formula; space group; case; method; remark; result
monoclinic HfO2; -; (Al(Hf) + V(O)) complex, charge +1, on the O site with 3 Hf at 2.04 to 2.14 Å, atom: Hf with 6 O at 2.02 to 2.20 Å, 2.3 Å from the defect; PBEsol ΔSCF on r2SCAN geometries; "such values missed their lab check, which had only other elements; the frozen core may make Hf's shifts 10 to 20% too large"; Hf 4f core-level shift relative to the perfect crystal 0.43 eV
hafnium zirconium oxide HfZrO4; Pc; Ga(Hf) defect, polar orthorhombic phase, Hf and Zr in alternate (001) planes, charge -1, atom: Hf with 7 O at 2.03 to 2.28 Å, 3.7 Å from the defect; HSE06 ΔSCF on r2SCAN geometries; "such values missed their lab check, which had only other elements; the frozen core may make Hf's shifts 10 to 20% too large"; Hf 4f core-level shift relative to the perfect crystal -0.37 eV
monoclinic HfO2(010) sandwiched between TiN(001) electrodes with an excess of 3.7 O atoms/nm²; -; "Hf atom (bonded to 5 O at 1.94 to 2.27 Å and 1 F at 2.20 Å; bonded to the added F; 3.0 Å into the monoclinic HfO2(010) from the electrode's outer plane) at F on O's site (2.0 Å into the monoclinic HfO2(010) from the electrode's outer plane) in a stack"; PBEsol ΔSCF on r2SCAN geometries; "atoms' shifts narrowly missed their lab check; one small model of the interface; a final state screened by an electron from the metal, up to 1 eV under the poorly screened one; the frozen core made Hf's shifts 21% too large in test molecules"; "Hf 4f chemical shift relative to the same atom in the absence of the defect 0.17 eV; initial-state part of the defect-induced Hf 4f BE shift (same atom, with vs. without the defect) 0.22 eV; screening part of the defect-induced Hf 4f core-level shift (same atom, with vs. without the defect) -0.05 eV"
amorphous HfO2 on amorphous Al2O3; -; "Hf atom (bonded to 7 O at 2.02 to 2.60 Å; 4.9 Å into the amorphous HfO2 from the interface) in a stack"; HSE06 ΔSCF; "atoms' shifts narrowly missed their lab check; one small model of the interface; the frozen core made Hf's shifts 21% too large in test molecules"; Hf 4f BE shift (reference: mean peak position inside the amorphous HfO2 film) -0.21 eV
monoclinic HfO2(001) on amorphous SiO2; -; "Hf atom (bonded to 5 O at 2.02 to 2.44 Å and 1 Hf at 3.73 Å; 2.1 Å from the defect's centre; 1.5 Å into the monoclinic HfO2 from the interface) at an O vacancy (charge -2; 1.8 Å into the monoclinic HfO2 from the interface) in a stack"; PBEsol ΔSCF on HSE06 geometries; "atoms' shifts narrowly missed their lab check; one small model of the interface; a final state kept from drawing electrons into an empty level; the frozen core made Hf's shifts 21% too large in test molecules"; "Hf 4f chemical shift relative to the same atom in the absence of the defect -1.59 eV; initial-state part of the defect-induced Hf 4f BE shift (same atom, with vs. without the defect) -0.76 eV; screening part of the defect-induced Hf 4f core-level shift (same atom, with vs. without the defect) -0.83 eV"
o-Hf0.5Zr0.5O2(100) on a-SiO2; -; "Hf atom (bonded to 7 O at 2.09 to 2.21 Å and 1 H at 2.46 Å; bonded to the added H; 4.0 Å into the orthorhombic Hf0.5Zr0.5O2 from the interface) at interstitial H (charge -1; 3.4 Å into the orthorhombic Hf0.5Zr0.5O2 from the interface) in a stack"; HSE06 ΔSCF; "atoms' shifts narrowly missed their lab check; one small model of the interface; the alloy is an ordered stand-in; the frozen core made Hf's shifts 21% too large in test molecules"; core-level Hf 4f binding-energy shift (relative to the mean line inside the orthorhombic Hf0.5Zr0.5O2 without the defect) -0.26 eV
a-HfO2/a-InGa3Zn2O8 stack; -; "Hf atom (bonded to 7 O at 2.06 to 2.30 Å; 5.7 Å into the amorphous HfO2 from the interface) in a stack"; PBEsol ΔSCF on HSE06 geometries; "atoms' shifts narrowly missed their lab check; one small model of the interface; the frozen core made Hf's shifts 21% too large in test molecules"; "Hf 4f BE shift (reference: mean peak position inside the amorphous HfO2 film) 0.14 eV; initial-state Hf 4f CLS (vs. a-HfO2 interior average) 0.18 eV; screening contribution to the Hf 4f binding energy shift relative to the average in the amorphous HfO2 interior -0.04 eV"